Calculations on a (101)-cut slab of CuO (about 8 Å thick) with AM05 yield a density of states within about 0.2 eV of the Fermi level of 0.668 states/eV per atom.

With PBEsol, we obtain for a (010)-oriented surface of Ta2W3Mo (space group No. 35) (9.1 Å film) a density of states within about 0.2 eV of the Fermi level of 0.737 states/eV per atom.